Simulation summary

[DFT (LDA)] Ti6Nb2MoNi3 in Cmmm (remark: doubtful: it includes the strain energy of another functional's geometry): enthalpy of formation = -0.20 eV per atom
[r²SCAN+SOC] Ti5Sn in Cmmm: enthalpy of formation = -0.21 eV per atom
[PBEsol+D3] RbMg4Bi3 in P4/mmm (remark: doubtful: it includes the strain energy of another functional's geometry): enthalpy of formation = -0.37 eV per atom
[OFR2] Ta4GeP3 in C2: enthalpy of formation = -0.72 eV per atom
[DFT-PBEsol] WRuN in P2/m: enthalpy of formation = -0.07 eV per atom
[vdW-DF3-opt2] Y6AlGaN2 in Fm-3m: enthalpy of formation = -1.09 eV per atom
[DFT (r2SCAN)] Ti2TaNbN4 in P3m1: enthalpy of formation = -1.23 eV per atom
[vdW-DF-cx] Sc2S2Se in R-3m: enthalpy of formation = -2.03 eV per atom
[PET-OMat-S (machine-learned potential)] Nb2VZn in P4/mmm: enthalpy of formation = 0.00 eV per atom
[DFT (r2SCAN)] ordered Si1.5Ge1.5N4 in R-3m: enthalpy of formation = -0.51 eV per atom
[PET-MAD-S 1.6 (machine-learned potential)] RbCsPtC2 in P3m1: enthalpy of formation = -0.19 eV per atom
[optB86b-vdW] Au3In2Sn in R32: enthalpy of formation = -0.10 eV per atom
[PET-OMAD-S (machine-learned potential)] Ba2CaAl2As4 in C2/m: enthalpy of formation = -0.96 eV per atom
[BEEF-vdW] SrAuP in P-6m2: enthalpy of formation = -0.90 eV per atom
[DFT (r2SCAN)] Mg2YIr2 in I4/mmm: enthalpy of formation = -0.47 eV per atom
[DFT-PBEsol] MgZnSn2As4 in Pc: enthalpy of formation = -0.20 eV per atom
[WC] Sb2GaP3 in R3 (remark: doubtful: it includes the strain energy of another functional's geometry): enthalpy of formation = 0.16 eV per atom
[PET-MAD-S 1.6+D3(BJ) (machine-learned potential)] ordered Mg0.5Cd0.5Te in Cm: enthalpy of formation = -0.81 eV per atom
[DFT (LDA)] WMo2Ni in I4/mmm (remark: doubtful: it includes the strain energy of another functional's geometry): enthalpy of formation = 0.22 eV per atom
[DFT-PBEsol] Na4H4TeSSe2 in Cm: enthalpy of formation = -0.56 eV per atom
[hybrid DFT (HSE06)] BaSnF4 in P4/mmm (remark: doubtful: it includes the strain energy of another functional's geometry): enthalpy of formation = -3.11 eV per atom
[DFT (r2SCAN)] TaRuIrCo in Pmmm: enthalpy of formation = -0.36 eV per atom
[DFT (r2SCAN)] Pt2PdZn4 in I4/mmm: enthalpy of formation = -0.54 eV per atom
[r²SCAN+SOC] HfWN2 in P-6m2: enthalpy of formation = -0.84 eV per atom